| compound | case | functional | residual Hf vacancy count | residual O vacancy count | number of displaced atoms remaining (interstitial, off-site or antisite) | N_repl (same-species replacements) | final PKA displacement [Å] |
|---|---|---|---|---|---|---|---|
| Hf1 O2 | knocked-on oxygen atom, monoclinic baddeleyite structure, axes a < b < c, β = 99°, bonded to 3 Hf, 192-atom cell at 0 K, kicked about 3° off the line of one of its bonds, towards that neighbour, 3° from pointing at a bonded neighbour, 68° from the c axis, on a line that passes 0.1 Å from the Hf atom 2.0 Å ahead, one trajectory after a recoil of 35.7 eV | r2SCAN molecular dynamics | 0.00 | 1 | 2 | 1 | 0.2 |